Computed values

| Compound | Symmetry | Functional | Remark | Highest zone-center phonon frequency [cm-1] |
|---|---|---|---|---|
| barium hafnium zirconium oxide (Ba₃HfZr₂O₉) | P-3m1 | MACE-MPA-0 (machine-learned potential) | without LO-TO splitting | 744 |
| HfCu5Al | P4/mmm | PBEsol | without LO-TO splitting | 324 |